Computed values

Y2OsPtAl2 (space group Pmc2_1, #26) by r2SCAN -> B_0 123 GPa
La4Si2PO8Cl (space group P2_1/m, #11) by r2SCAN -> B_0 77 GPa
AgCrTe2 (space group R-3m, #166) by r2SCAN+rVV10 -> B_0 65 GPa
Ti12GeW2O32 (space group C2, #5) by r2SCAN+rVV10 -> B_0 139 GPa
KMnS2 (space group C2/c, #15) by r2SCAN -> B_0 15 GPa
In2SeS2 (space group R-3m, #166) by r2SCAN -> B_0 28 GPa
TbGeSe3 (space group R-3, #148) by r2SCAN+D4 -> B_0 25 GPa
Al2Hf3N6 (space group R-3m, #166) by r2SCAN+rVV10 -> B_0 228 GPa
NbVO5 (space group Pnma, #62) by r2SCAN+rVV10 -> B_0 40 GPa
MnAl31O47F (space group P1, #1) by r2SCAN -> B_0 248 GPa
RbY4TaO9 (space group P2_1/m, #11) by r2SCAN+rVV10 -> B_0 126 GPa
Zn2TaN3 (space group Cmc21) by r2SCAN -> B_0 157 GPa
Y3Zr3AuBi2 (space group P-62m, #189) by r2SCAN -> B_0 78 GPa
CoPt (space group I41/amd) by r2SCAN -> B_0 231 GPa
Na5Al32Ge4 (space group P-4m2) by r2SCAN+rVV10 -> B_0 56 GPa
cobalt aluminate spinel by r2SCAN+U+rVV10 -> B_0 215 GPa